| formula | space group | functional | remark | mixing energy relative to AgGeSeS2 and AuGeSeS2 in the C2/m structure [meV/atom] |
|---|---|---|---|---|
| monoclinic AgAuGe2Se2S4 | Cm | optB88-vdW | doubtful: the cell and its end members may not have kept one structure | -9.524 |